Simulation summary

formula  space group  case  theory  computed band gap [eV]
monoclinic ZnScAlSe2Te2  C2, no. 5  -  WC  0.73
ZrSnPtS6  P3m1  -0.5% biaxial strain in the (0001) plane  revTPSS  0.74
ordered GeS0.5Se1.5  -  2D sheet  rSCAN  0.21
ZrTiN2  C2/m  -4.5% uniaxial strain along [100], other dimensions held  MS2  0.00
monoclinic Ti2P2O9  P21/c, no. 14  -  AM05  3.08
W3ZrS7Se  -  2D sheet  DFT (PBEsol)  0.00
tetragonal Ag2CdSnTe4  I-42m, no. 121  -1% uniaxial strain along [001]  hybrid DFT (HSE06)  0.57
tetragonal LaYAl2O6  P4/mmm, no. 123  -  evGW@r²SCAN  5.46
tetragonal Ti4Mn3Pd  P4/mmm, no. 123  -0.8% uniaxial strain along [110]  PBEsol+DMFT  0.00
TiMoRu2  P4/mmm  +1.6% biaxial strain in the (100) plane, other dimensions held  DFT (LDA)  0.00
Hf2TaS2Se4  P3m1  -  hybrid DFT (HSE06)  0.00
orthorhombic Ga2In2P3As  Cmm2, no. 35  P1 order  GW (G₀W₀@PBE)  1.29
hexagonal BaCaAsH  P63mc, no. 186  -  evGW0@PBEsol  2.73
orthorhombic In2Al3P3S3  Pmm2, no. 25  -  DFT (PBEsol)  1.31
monoclinic CsK2TlCl4  P2/m, no. 10  +0.5% biaxial strain in the (010) plane  WC  4.03
Lu2Se3  R-3m  on the lattice of Lu2S3  r²SCAN+D3(BJ)  1.45